gas-phase reaction BiCl2 → BiCl + Cl by a collision-limit estimate on ωB97M-V//PBE0-D3(BJ) (remark: not checked against measurements; spin-orbit coupling is treated only roughly) → log10 of an upper bound on the high-pressure rate constant in s⁻¹ (200 °C) -13.5, log10 of an upper bound on the high-pressure rate constant in s⁻¹ (300 °C) -8.5, log10 of an upper bound on the high-pressure rate constant in s⁻¹ (400 °C) -5.0
gas-phase reaction Y(iPr)Cl2 → YCl2 + iPr by a collision-limit estimate on PBE0-D3(BJ) (remark: not checked against measurements) → log10 of an upper bound on the high-pressure rate constant in s⁻¹ (200 °C) -7.5, log10 of an upper bound on the high-pressure rate constant in s⁻¹ (300 °C) -2.8, log10 of an upper bound on the high-pressure rate constant in s⁻¹ (400 °C) 0.5
the gas-phase reaction BiCl2(NCO) → BiCl2 + NCO by a collision-limit estimate on r2SCAN-D4//PBE0-D3(BJ) (remark: not checked against measurements) → log10 of an upper bound on the high-pressure rate constant in s⁻¹ (200 °C) -12.7, log10 of an upper bound on the high-pressure rate constant in s⁻¹ (300 °C) -7.3, log10 of an upper bound on the high-pressure rate constant in s⁻¹ (400 °C) -3.5
the gas-phase reaction MoF2Cl3 → MoF2Cl2 + Cl by a collision-limit estimate on ωB97M-V//PBE0-D3(BJ) (remark: not checked against measurements) → log10 of an upper bound on the high-pressure rate constant in s⁻¹ (200 °C) -5.9, log10 of an upper bound on the high-pressure rate constant in s⁻¹ (300 °C) -1.8, log10 of an upper bound on the high-pressure rate constant in s⁻¹ (400 °C) 1.0
the gas-phase reaction Ru(tBu-amd)2(CO)2 → Ru(tBu-amd)2(CO) + CO, tBu-amd: N,N'-di-tert-butylacetamidinato by a collision-limit estimate on r2SCAN-D4//PBE0-D3(BJ) (remark: not checked against measurements) → log10 of an upper bound on the high-pressure rate constant in s⁻¹ (200 °C) -3.0, log10 of an upper bound on the high-pressure rate constant in s⁻¹ (300 °C) 0.8, log10 of an upper bound on the high-pressure rate constant in s⁻¹ (400 °C) 3.5
gas-phase reaction SiCl2(OH)2 → SiCl(OH)2 + Cl by a collision-limit estimate on r2SCAN-D4//PBE0-D3(BJ) (remark: not checked against measurements) → log10 of an upper bound on the high-pressure rate constant in s⁻¹ (200 °C) -34.1, log10 of an upper bound on the high-pressure rate constant in s⁻¹ (300 °C) -25.1, log10 of an upper bound on the high-pressure rate constant in s⁻¹ (400 °C) -18.8
gas-phase reaction [BaF2]2 → 2 BaF2 by a collision-limit estimate on ωB97M(2)//PBE0-D3(BJ) (remark: not checked against measurements) → log10 of an upper bound on the high-pressure rate constant in s⁻¹ (200 °C) -8.0, log10 of an upper bound on the high-pressure rate constant in s⁻¹ (300 °C) -3.5, log10 of an upper bound on the high-pressure rate constant in s⁻¹ (400 °C) -0.3
gas-phase reaction PbCl → Pb + Cl by a collision-limit estimate on ωB97M(2)//PBE0-D3(BJ) (remark: not checked against measurements; spin-orbit coupling is treated only roughly) → log10 of an upper bound on the high-pressure rate constant in s⁻¹ (200 °C) -19.6, log10 of an upper bound on the high-pressure rate constant in s⁻¹ (300 °C) -13.8, log10 of an upper bound on the high-pressure rate constant in s⁻¹ (400 °C) -9.7
gas-phase reaction AsHCl2 → AsCl2 + H by a collision-limit estimate on ωB97M(2)//PBE0-D3(BJ) (remark: not checked against measurements) → log10 of an upper bound on the high-pressure rate constant in s⁻¹ (200 °C) -13.9, log10 of an upper bound on the high-pressure rate constant in s⁻¹ (300 °C) -8.6, log10 of an upper bound on the high-pressure rate constant in s⁻¹ (400 °C) -4.9
gas-phase reaction GeCl(NH2)3 → GeCl(NH2)2 + NH2 by a collision-limit estimate on PBE0-D3(BJ) (remark: not checked against measurements) → log10 of an upper bound on the high-pressure rate constant in s⁻¹ (200 °C) -19.6, log10 of an upper bound on the high-pressure rate constant in s⁻¹ (300 °C) -12.9, log10 of an upper bound on the high-pressure rate constant in s⁻¹ (400 °C) -8.2
the gas-phase reaction TaO(OiPr)3 → TaO(OiPr)2 + OiPr by a collision-limit estimate on CCSD(T)//PBE0-D3(BJ) (remark: not checked against measurements) → log10 of an upper bound on the high-pressure rate constant in s⁻¹ (200 °C) -34.0, log10 of an upper bound on the high-pressure rate constant in s⁻¹ (300 °C) -24.3, log10 of an upper bound on the high-pressure rate constant in s⁻¹ (400 °C) -17.5
the gas-phase reaction ZrBr4 → ZrBr3 + Br by a collision-limit estimate on ωB97M(2)//PBE0-D3(BJ) (remark: not checked against measurements) → log10 of an upper bound on the high-pressure rate constant in s⁻¹ (200 °C) -27.4, log10 of an upper bound on the high-pressure rate constant in s⁻¹ (300 °C) -19.5, log10 of an upper bound on the high-pressure rate constant in s⁻¹ (400 °C) -14.0
gas-phase reaction Ge(allyl)2 → Ge(allyl) + allyl by a collision-limit estimate on r2SCAN-D4//PBE0-D3(BJ) (remark: not checked against measurements) → log10 of an upper bound on the high-pressure rate constant in s⁻¹ (200 °C) -0.3, log10 of an upper bound on the high-pressure rate constant in s⁻¹ (300 °C) 3.0, log10 of an upper bound on the high-pressure rate constant in s⁻¹ (400 °C) 5.4
gas-phase reaction AlMeCl2(PH3) → AlMeCl2 + PH3 by a collision-limit estimate on CCSD(T)//PBE0-D3(BJ) (remark: not checked against measurements) → log10 of an upper bound on the high-pressure rate constant in s⁻¹ (200 °C) 10.7, log10 of an upper bound on the high-pressure rate constant in s⁻¹ (300 °C) 11.7, log10 of an upper bound on the high-pressure rate constant in s⁻¹ (400 °C) 12.5
gas-phase reaction Ca(mmp)2 → Ca(mmp) + mmp, mmp: 1-methoxy-2-methyl-2-propoxo by a collision-limit estimate on ωB97M-V//PBE0-D3(BJ) (remark: not checked against measurements) → log10 of an upper bound on the high-pressure rate constant in s⁻¹ (200 °C) -31.2, log10 of an upper bound on the high-pressure rate constant in s⁻¹ (300 °C) -22.2, log10 of an upper bound on the high-pressure rate constant in s⁻¹ (400 °C) -15.8
gas-phase reaction ZrCl2 → ZrCl + Cl by a collision-limit estimate on CCSD(T)//PBE0-D3(BJ) (remark: not checked against measurements; a ground state's spin is unsure; spin-orbit coupling is treated only roughly) → log10 of an upper bound on the high-pressure rate constant in s⁻¹ (200 °C) -42.4, log10 of an upper bound on the high-pressure rate constant in s⁻¹ (300 °C) -32.2, log10 of an upper bound on the high-pressure rate constant in s⁻¹ (400 °C) -25.0
gas-phase reaction In(tBu)3 → In(tBu)2 + tBu by a collision-limit estimate on ωB97M(2)//PBE0-D3(BJ) (remark: not checked against measurements) → log10 of an upper bound on the high-pressure rate constant in s⁻¹ (200 °C) -2.5, log10 of an upper bound on the high-pressure rate constant in s⁻¹ (300 °C) 1.6, log10 of an upper bound on the high-pressure rate constant in s⁻¹ (400 °C) 4.5
gas-phase reaction CuEt → Cu + Et by a collision-limit estimate on ωB97M-V//PBE0-D3(BJ) (remark: not checked against measurements) → log10 of an upper bound on the high-pressure rate constant in s⁻¹ (200 °C) -7.1, log10 of an upper bound on the high-pressure rate constant in s⁻¹ (300 °C) -2.9, log10 of an upper bound on the high-pressure rate constant in s⁻¹ (400 °C) 0.0
gas-phase reaction Mo(OH)5 → Mo(OH)4 + OH by a collision-limit estimate on ωB97M-V//PBE0-D3(BJ) (remark: not checked against measurements) → log10 of an upper bound on the high-pressure rate constant in s⁻¹ (200 °C) -18.9, log10 of an upper bound on the high-pressure rate constant in s⁻¹ (300 °C) -12.3, log10 of an upper bound on the high-pressure rate constant in s⁻¹ (400 °C) -7.7
gas-phase reaction GeMe3(NH2) → GeMe2(NH2) + Me by a collision-limit estimate on CCSD(T)//PBE0-D3(BJ) (remark: not checked against measurements) → log10 of an upper bound on the high-pressure rate constant in s⁻¹ (200 °C) -18.1, log10 of an upper bound on the high-pressure rate constant in s⁻¹ (300 °C) -11.8, log10 of an upper bound on the high-pressure rate constant in s⁻¹ (400 °C) -7.3
gas-phase reaction [LuH3]2 → 2 LuH3 by a collision-limit estimate on PBE0-D3(BJ) (remark: not checked against measurements) → log10 of an upper bound on the high-pressure rate constant in s⁻¹ (200 °C) -10.2, log10 of an upper bound on the high-pressure rate constant in s⁻¹ (300 °C) -5.1, log10 of an upper bound on the high-pressure rate constant in s⁻¹ (400 °C) -1.5
gas-phase reaction YCl3 → YCl2 + Cl by a collision-limit estimate on ωB97M-V//PBE0-D3(BJ) (remark: not checked against measurements) → log10 of an upper bound on the high-pressure rate constant in s⁻¹ (200 °C) -40.5, log10 of an upper bound on the high-pressure rate constant in s⁻¹ (300 °C) -30.4, log10 of an upper bound on the high-pressure rate constant in s⁻¹ (400 °C) -23.4
gas-phase reaction NiCl2(NH2Me) → NiCl2 + MeNH2 by a collision-limit estimate on CCSD(T)//PBE0-D3(BJ) (remark: not checked against measurements; the program warned about an electronic state) → log10 of an upper bound on the high-pressure rate constant in s⁻¹ (200 °C) 0.0, log10 of an upper bound on the high-pressure rate constant in s⁻¹ (300 °C) 2.9, log10 of an upper bound on the high-pressure rate constant in s⁻¹ (400 °C) 5.0
gas-phase reaction LuBr3 → LuBr2 + Br by a collision-limit estimate on r2SCAN-D4//PBE0-D3(BJ) (remark: not checked against measurements) → log10 of an upper bound on the high-pressure rate constant in s⁻¹ (200 °C) -32.2, log10 of an upper bound on the high-pressure rate constant in s⁻¹ (300 °C) -23.6, log10 of an upper bound on the high-pressure rate constant in s⁻¹ (400 °C) -17.5
gas-phase reaction La(C5Me5)3 → La(C5Me5)2 + C5Me5 by a collision-limit estimate on ωB97M-V//PBE0-D3(BJ) (remark: not checked against measurements; the functionals disagree widely) → log10 of an upper bound on the high-pressure rate constant in s⁻¹ (200 °C) -10.8, log10 of an upper bound on the high-pressure rate constant in s⁻¹ (300 °C) -4.8, log10 of an upper bound on the high-pressure rate constant in s⁻¹ (400 °C) -0.6
the gas-phase reaction Al(NEtMe)3 → Al(NEtMe)2 + NEtMe by a collision-limit estimate on ωB97M-V//PBE0-D3(BJ) (remark: not checked against measurements) → log10 of an upper bound on the high-pressure rate constant in s⁻¹ (200 °C) -23.1, log10 of an upper bound on the high-pressure rate constant in s⁻¹ (300 °C) -15.5, log10 of an upper bound on the high-pressure rate constant in s⁻¹ (400 °C) -10.2
gas-phase reaction AlCl3(PMe3) → AlCl3 + PMe3 by a collision-limit estimate on CCSD(T)//PBE0-D3(BJ) (remark: not checked against measurements) → log10 of an upper bound on the high-pressure rate constant in s⁻¹ (200 °C) 2.2, log10 of an upper bound on the high-pressure rate constant in s⁻¹ (300 °C) 5.0, log10 of an upper bound on the high-pressure rate constant in s⁻¹ (400 °C) 7.0
gas-phase reaction Be(OMe)2 → Be(OMe) + OMe by a collision-limit estimate on r2SCAN-D4//PBE0-D3(BJ) (remark: not checked against measurements) → log10 of an upper bound on the high-pressure rate constant in s⁻¹ (200 °C) -35.3, log10 of an upper bound on the high-pressure rate constant in s⁻¹ (300 °C) -26.1, log10 of an upper bound on the high-pressure rate constant in s⁻¹ (400 °C) -19.7
gas-phase reaction WOCl4(OMe2) → WOCl4 + Me2O by a collision-limit estimate on PBE0-D3(BJ) (remark: not checked against measurements) → log10 of an upper bound on the high-pressure rate constant in s⁻¹ (200 °C) 11.4, log10 of an upper bound on the high-pressure rate constant in s⁻¹ (300 °C) 12.5
gas-phase reaction Sb(iBu)Cl2 → SbCl2 + iBu by a collision-limit estimate on ωB97M-V//PBE0-D3(BJ) (remark: not checked against measurements) → log10 of an upper bound on the high-pressure rate constant in s⁻¹ (200 °C) -6.6, log10 of an upper bound on the high-pressure rate constant in s⁻¹ (300 °C) -1.9, log10 of an upper bound on the high-pressure rate constant in s⁻¹ (400 °C) 1.3
the gas-phase reaction Mo(NH2)4 → Mo(NH2)3 + NH2 by a collision-limit estimate on CCSD(T)//PBE0-D3(BJ) (remark: not checked against measurements) → log10 of an upper bound on the high-pressure rate constant in s⁻¹ (200 °C) -12.7, log10 of an upper bound on the high-pressure rate constant in s⁻¹ (300 °C) -7.0, log10 of an upper bound on the high-pressure rate constant in s⁻¹ (400 °C) -3.0
the gas-phase reaction PMe3 → PMe2 + Me by a collision-limit estimate on r2SCAN-D4//PBE0-D3(BJ) (remark: not checked against measurements) → log10 of an upper bound on the high-pressure rate constant in s⁻¹ (200 °C) -12.0, log10 of an upper bound on the high-pressure rate constant in s⁻¹ (300 °C) -6.6, log10 of an upper bound on the high-pressure rate constant in s⁻¹ (400 °C) -2.8